Calculated properties

Formula  Symmetry  Case  Theory  Eg used (HSE06+SOC) [eV]
GaAsSe4  I-4  temperature: 900, bands: hse06, carriers: electrons, doping: 19  r2SCAN's bands fitted to HSE06's (with spin-orbit coupling)  1.41